Simulation summary

Ba2Sr2AgAuO4F2 (C2/m, #12) (4/4 superlattice) was studied in HSE06, where its calculated band gap Eg equals 3.71 eV.
Within HSE06, La2S3 (lanthanum sesquisulfide) (P21/m, #11) is found to have a calculated band gap Eg of 1.65 eV. In the lab, La2S3 (phase not stated) shows a band gap of 2.8 eV.
Within LDA, Zr4S4Se3Te (P3m1) is found to have a calculated band gap Eg of 0.00 eV.
Within HSE06, CsCl-type NdHg is found to have a calculated band gap Eg of 0.00 eV.
Within r2SCAN, NbMoAs4 (P2/c, #13) (2/2 superlattice) is found to have a calculated band gap Eg of 0.00 eV.
Within PBEsol+SOC, TaNb2WGa2 (P4mm, #99) (1/1 superlattice) is found to have a calculated band gap Eg of 0.00 eV.
Within HSE06, SnGeSe4 (I-4, #82) (1/1 superlattice) is found to have a calculated band gap Eg of 2.37 eV.
Within vdW-DF-C09, TaTi (P-3m1, #164) (2/2 superlattice) is found to have a calculated band gap Eg of 0.00 eV.